Simulation summary

* Mn2Se2S (space group R-3m): r2SCAN+rVV10 site moments (Mn) 3.90 μB, site moments (Se) -0.14 μB
* NiMn2Te6 (space group P-31m): r2SCAN+rVV10 site moments (Ni) 0.28 μB, site moments (Mn) 3.63 μB, site moments (Te) -0.12 μB
* Hg$_2$Na$_3$F$_8$ (space group #12): r2SCAN site moments (Hg) 0.16 μB
* CrV$_4$ (space group #166): r2SCAN site moments (Cr) -0.74 μB